First-principles data

PBE0-D3(BJ)/SMD//B3LYP-D4 gives the Si–C bond-breaking reaction between H2O and the organosilicate low-k model compound SiF3-CH3 in the aqueous phase (4 further explicit waters, in pure water, associative path) (remark: this method missed its lab check) a ΔG of the reactant complex vs. separated reactants (25 °C) of 28.8 kJ mol⁻¹, a first transition-state free energy referenced to the reactants at infinite separation (silicon–oxygen bond formation, 25 °C) of 44.4 kJ mol⁻¹, a G(first intermediate, adduct) − G(separated reactants) at 25 °C of 34.3 kJ mol⁻¹, a free energy of the hydrogen-transfer transition state TS2 with respect to the isolated reactants at 25 °C of 36.8 kJ mol⁻¹, a relative Gibbs energy of the adduct INT2 (25 °C, separated reactants as zero) of 34.4 kJ mol⁻¹ and a Gibbs energy of the third transition state relative to the separated reactants (Si-C breaks and H transfer, 25 °C) of 148.2 kJ/mol.
ωB97M-V/C-PCM//B3LYP-D4 predicts that the attack of aqueous HCl that severs the Zn–O bond of Zn(OH)(H2O)2–OZn(OH)(H2O)2 (a molecular model of indium, gallium, zinc or tin oxides such as IGZO or ITO) (3 further explicit waters, etchant at 1 mol/L, its parts already together, a path on which the metal first binds the new group) (remark: this method missed its lab check; includes the metal's uptake of water; the metal may hold too few waters; forms with a further bridge, which can be much lower, were left out) has a ΔG of the reactant complex vs. separated reactants (25 °C) of -76.9 kJ mol⁻¹, a free energy of activation for step 1 (Zn-O bond rupture with Zn-Cl bond formation) relative to the separate reactants at 25 °C of -68.2 kJ mol⁻¹, a Gibbs free energy change from the separated reactants to the bond-intact intermediate bearing a new non-water ligand on the metal center at 25 °C of -109.4 kJ mol⁻¹, a Gibbs energy of the second transition state relative to the separated reactants (Zn-O forms and Zn-O breaks, 25 °C) of -66.2 kJ/mol and a relative free energy of the product complex (PC) at 25 °C, with the sum of the isolated reactants set to zero of -89.6 kJ mol⁻¹.
ωB97M-V/C-PCM//B3LYP-D4 predicts that the aqueous oxidation of the Si-Si bond of SiH2-SiH2 in the ring SiH2(SiH2)3 (a cluster model of amorphous silicon) by peracetic acid (3 further explicit waters, etchant at 1 mol/L, multistep oxidation) (remark: this method missed its lab check) has a ΔG of the reactant complex vs. separated reactants (25 °C) of 29.9 kJ mol⁻¹, a Gibbs energy of the uncleaved intermediate referenced to infinitely separated reactants at 25 °C of 92.6 kJ mol⁻¹, a ΔG(TS2) vs. separated reactants (Si–O forming, Si–Si and O–O breaking, 2 H transfers, 25 °C) of 105.1 kJ mol⁻¹ and a relative free energy of the product complex (PC) at 25 °C, with the sum of the isolated reactants set to zero of -503.0 kJ mol⁻¹.
ωB97M-V/C-PCM//B3LYP-D4 predicts that the Ge–H bond-breaking reaction between the OH⁻ anion and the Ge model cluster Ge(GeH3)3-H with water as solvent (3 further explicit waters, etchant at 1 mol/L, direct path with no adduct) (remark: this method missed its lab check) has a ΔG of the reactant complex vs. separated reactants (25 °C) of 38.1 kJ mol⁻¹, an intermediate free energy referenced to the free reactants (bond broken, entering group bonded to the centre, 25 °C) of 124.7 kJ mol⁻¹, a free energy of the hydrogen-transfer transition state TS2 with respect to the isolated reactants at 25 °C of 124.4 kJ mol⁻¹ and a relative free energy of the product complex (PC) at 25 °C, with the sum of the isolated reactants set to zero of 22.1 kJ mol⁻¹.